{"formula": "amorphous Al2O3 surface with OH at an areal density of 7.2 nm⁻²", "case": "surface Al atom (bonded to 5 O, and to O of the adsorbate; 1.9 Å below the adsorbate-free surface's top heavy atom) beside intact adsorbed tBuCOOH, coverage 0.90 per nm²", "xc": "r²SCAN on r²SCAN+rVV10 geometries", "remark": "one small patch, and a learned potential made the glass; the surface is metastable, as it has a lower form", "ground-state QTAIM charge of Al [e]": 2.52, "q_Bader(Al) with the core hole (hole charge included) [e]": 2.97}